Computed values

With transition-state theory on RPBE//r2SCAN+rVV10, we obtain for the reaction H* + H* → H2(g) (recombinative desorption) at two bonded surface atoms (C-H and C-H) on H-covered diamond(110) (1.07 nm² cell) (remark: r2SCAN+rVV10 missed its lab check on barriers; a spin crossing wasn't calculated; its electronic state is in doubt; the saddle may be that of another motion) a log10[k(700 °C)/s⁻¹] of -4.5, a log10[k(900 °C)/s⁻¹] of -1.0 and a log10[k(1100 °C)/s⁻¹] of 1.4.

With harmonic transition-state theory on RPBE//rev-vdW-DF2, we obtain for Si$_2$H$_6$* → 2 SiH$_3$* on Si-terminated TaSi$_2$(10$\bar{1}$2) with 7.9 CH$_3$O/nm² preadsorbed (supercell area of 1.53 nm²) (remark: the layer has a lower arrangement that the search missed; the surface itself rearranges; counts from the reactant's rearranged layer; the top may be too high, as its layer is in a higher form than the reactant's; the search may have missed a lower arrangement of the layer; may include a further rebuilding of the surface; any barrier to entering the layer is left out) a common logarithm of the reaction probability per surface collision from the gas phase at 300 °C, layer blocking not included of -34.5.

With PBEsol on rescaled r2SCAN geometries, we obtain for an extra He atom in amorphous TaN (in one cell, at the highest saddle of the easiest endless path, with nearby atoms N 1.92, Ta 1.93, N 1.94, Ta 2.02, Ta 2.05, N 2.13 Å away, without zero-point energy) (remark: not checked against measurements; the chain of hops may not join up in DFT; for H in metallic glasses such barriers are mostly above the measured ones; a learned potential made the glass) a permeation activation energy E$_{perm}$ per helium atom, from the gas phase of 4.29 eV and a diffusion activation energy E$_D$ of 3.74 eV.

With transition-state theory on RPBE with PBEsol's prefactor, we obtain for a single Ti adatom at a triangular-microfacet step edge (B step) on the (111) face of Rh (remark: the same calculation in r2SCAN+rVV10 missed its lab check on barriers) a step-edge diffusion hop rate per path along the lower side of the step at 25 °C of 1.1e+10 s⁻¹ and a step-edge diffusion hop rate per path along the lower side of the step at 100 °C of 2.8e+10 s⁻¹.